Formula & Symmetry & Case & Method & Remark & Result & observed \\
\hline
CoSc7Cl12 & R-3, #148 & - & DFT (r2SCAN) & - & relative coherence contribution to the lattice thermal conductivity at 300 K (r2SCAN) 12 %; κL,max/κL,min at 300 K (r2SCAN, BTE) 1.25; κ_lat along the lowest-conductivity axis (T = 300 K, BTE, r²SCAN) 1.54 W/m·K; mean relative phonon linewidth at 300 K (r2SCAN) 2.1 %; r2SCAN-BTE phonon thermal conductivity at 300 K, maximised over all directions 1.93 W/m·K; phonon mean-free-path at a normalised accumulated thermal conductivity of 0.5 at 300 K (Peierls–Boltzmann equation, r²SCAN) 24.2 nm & - \\
PbBi2Te2Se2 & R-3m, #166 & - & hybrid DFT (HSE06) & - & calculated direct gap Eg^dir 0.60 eV & - \\
Na2SnS3 & C2/c, #15 & start: r²SCAN & G0W0@r2SCAN & - & lowest direct r2SCAN+G0W0 bandgap 3.03 eV; smallest vertical gap minus band gap by single-shot GW on r2SCAN orbitals 0.11 eV & - \\
LiZnCoF6 & P42nm, #102 & - & r2SCAN+U & - & magnetization M 0.00 μB/atom & - \\
K4ZnBi2 & R-3m, #166 & - & hybrid DFT (HSE06) & - & calculated direct gap Eg^dir 1.03 eV & - \\
Bi2Te3 & C2/m, #12 & - & r2SCAN+rVV10 & - & density 7.51 g/cm^3; energy above the lowest-energy combination of other phases 27 meV per atom; cohesive energy per atom 2.76 eV/atom & Bi2Te3 (R-3m): cohesive energy 2.34 eV per atom (heats of formation); Bi2Te3 (hexagonal, R-3m): density 7.74 g/cm³ (298 K) \\
La2GeSiTe & R3m, #160 & - & r2SCAN+rVV10 & - & density 6.21 g/cm^3; energy above the lowest-energy combination of other phases 12 meV per atom; cohesive energy per atom 5.20 eV/atom; D(EF) 0.42 per eV per atom & - \\
LiScO2 & I41/amd, #141 & - & DFT (r2SCAN) & without LO-TO splitting & highest phonon wavenumber at q = 0 (without LO–TO splitting) 520 cm-1 & - \\
LiHF2 & R-3m, #166 & - & DD-r2SCANH & - & DD-r²SCANH direct–fundamental gap difference Eg,dir − Eg 0.00 eV & - \\
NaTh2Se4S2 & Immm, #71 & - & r2SCAN+rVV10 & - & density 6.23 g/cm^3; energy above the lowest-energy combination of other phases 6 meV per atom; cohesive energy per atom 5.14 eV/atom; D(EF) 0.07 per eV per atom & - \\
TmRu2Al & Fm-3m & - & DFT (PBEsol) & - & atomic volume 15.5 Å³/atom & - \\
BaIrAs & P63/mmc, #194 & - & r2SCAN+rVV10, from the Fermi surface & - & direction-averaged plasma frequency 4.46 eV & - \\
Li2BeSiO4 & Pmn21, #31 & temperature: 300 & Boltzmann equation in PET-MAD, on a structure that the potential relaxed and DFT didn't & - & direction-averaged lattice thermal conductivity at 300 K from the phonon BTE with a machine-learning interatomic potential 38.31 W/m·K; lattice thermal conductivity along the most conductive direction at 300 K from the Boltzmann transport equation with a machine-learned potential 47.78 W/m·K; Boltzmann-transport lattice thermal conductivity κl along the poorest-conducting direction at 300 K from a machine-learned force field 22.73 W/m·K; highest-to-lowest directional ratio of lattice thermal conductivity κl at 300 K obtained by solving the BTE with a machine learning potential (MLP) 2.10; Tr(κL)/3 of the isotope-pure crystal at 300 K from the phonon Boltzmann equation with an ML interatomic potential 39.32 W/m·K; avg. phonon linewidth/frequency (300 K, BTE, ML potential) 0.6 % & - \\
CaSb2Se2S2 & R-3m & - & r2SCAN+rVV10 & - & electron DOS mass 0.27 m0; minimum directional electron effective mass 0.19 m0; effective electron mass mn* in the direction of largest mass 0.75 m0; interband spacing to the next-higher band at the electron band edge 0.42 eV; m*_DOS,h 0.44 m0; hole effective mass in the lightest direction 0.46 m0 & - \\
beta-CuI & P-3m1, #164 & - & DFT (r2SCAN) & - & conduction-band effective mass 0.29 m0 & CuI (γ, zincblende, F-43m): electron mass 0.3 m_e \\
Li2MgZn & F-43m & - & DFT (PBEsol) & - & density 2.55 g/cm^3; D(EF) 0.37 per eV per atom & - \\
BaAl2Si2O8 & R-3 & - & hybrid DFT (HSE06) & - & calculated direct gap Eg^dir 6.98 eV & - \\
CsAu2PS4 & I222, #23 & - & DD-r2SCANH with spin-orbit coupling & - & calculated electronic band gap 3.13 eV & - \\
LaBiTa2O8 & C2, #5 & wavelength: 1064 & at 1064 nm, r2SCAN carried to HSE06's gap by Miller's rule & - & maximum phase-matched d_eff at 1064 nm 2.51 pm/V; phase-matched second-harmonic figure of merit d_eff²/n³ at a fundamental wavelength of 1064 nm 0.617 pm²/V²; Kurtz–Perry effective NLO coefficient dKP at a fundamental wavelength of 1064 nm 2.20 pm/V; max. d_SHG (all polarizations parallel, λ = 1064 nm) 3.66 pm/V & - \\
RbTlO2 & R-3m, #166 & - & DFT (r2SCAN) & - & E_f -1.10 eV/atom & - \\
AlVO4 & I-4, #82 & - & DFT (r2SCAN) & - & magnetization M 0.00 μB/atom & - \\
AgRh(CO3)2 & P63/m & - & r2SCAN with spin-orbit coupling & - & r2SCAN spin splitting at the valence band maximum 0.000 meV; Rashba parameter at the VBM (r2SCAN) 0.00 eV Å; r²SCAN spin-splitting energy ΔE at the CBM 0.000 meV; r²SCAN conduction-band-edge Rashba constant 0.00 eV Å; valley splitting at the valence band maximum (r2SCAN) 0.000 meV & - \\
Cu2CdBr4 & I-4 & - & hybrid DFT (HSE06) & - & calculated direct gap Eg^dir 2.34 eV & - \\
ZrCo2B2 & I4/mmm, #139 & - & DFT (PBE) & - & atomic volume 10.3 Å³/atom & - \\
CaMg4Pb2Ge & P4/mmm & - & DFT (PBEsol) & - & magnetization M 0.00 μB/atom & - \\
Y7Sc2Rh3Cu3 & R3, #146 & - & DFT (r2SCAN) & - & magnetization M 0.00 μB/atom & - \\
GaAlCl4 & Pnna & - & hybrid DFT (HSE06) & - & calculated direct gap Eg^dir 5.41 eV & - \\
NaTe & Cmcm, #63 & - & hybrid DFT (HSE06) & - & calculated direct gap Eg^dir 2.13 eV & - \\
BPS4 & I222, #23 & - & r2SCAN+rVV10 & - & E_f -0.35 eV/atom & - \\
AuAlGeSe4 & Pccm, #49 & - & hybrid DFT (HSE06) & - & calculated direct gap Eg^dir 1.71 eV; calculated band-gap energy (incl. SOC) 1.63 eV & - \\
UFe2B2 & I4/mmm, #139 & - & DFT (r2SCAN) & - & magnetization M 0.27 μB/atom & - \\
LaPdSn & P63/mmc, #194 & - & DFT (r2SCAN) & - & magnetization M 0.17 μB/atom & - \\